Calculated properties

crystal  space group  case  theory  remark  result
Pt2CoAl2  I4/mmm  -  AM05  -  total magnetic moment per atom 0.34 μB per atom
SeOH2  Pca21  at 4.5 gigapascals  r2SCAN+D3(BJ)  -  electron effective mass 0.34 m_e
Ta5CoRu5Pt  Imm2  -  SevenNet-l3i5 (machine-learned potential)  without LO-TO splitting  highest-frequency Γ mode without LO–TO splitting 209 1/cm
C4H5NO4Te  P-1  -  HSE06+D3(BJ)  doubtful: it relaxed to a cell whose proportions differ from the given one's by over 8%  electron effective mass 1.74 m_e
KRb5Ag2Br4  C2/m  -  HSE06  -  computed bandgap energy 2.31 eV
CeNF  R-3m  in the unit cell of ThNF  sX-LDA  -  computed minimum direct energy gap 2.299 eV
TaCo4Au  F-43m  -  EAM (force field)  -  K_0 187 GPa
Ti2V2C3  R3m  -  PET-OMAD-S (machine-learned potential)  -  C44 36.09 GPa; ν (Hill average) 0.328; v_L (polycrystal) 7.506 km s⁻¹; transverse sound velocity v_t of the polycrystalline aggregate 3.797 km s⁻¹; elastic Debye temperature θ_D 581.8 K